* wurtzite SiC, uniaxially strained by -0.5% along [11-20]: GGA-PBEsol lattice constant a 3.076 Å, lattice constant c 5.053 Å, density 3.226 g/cm³, mean distance to the nearest neighbour 1.880 Å, shortest distance from C to its first shell of neighbours 1.880 Å, longest distance from C to its first shell of neighbours 1.897 Å [experiment: unstrained SiC (2H wurtzite, P63mc): density 3.2 g/cm³ (single crystal, X-ray density, X-ray diffraction); unstrained SiC (2H, P63mc): a = 3.076, c = 5.048 Å]